First-principles data

ReO3-type aluminum trifluoride was studied in GGA-PBE, where its lattice constant a equals 3.648 Å.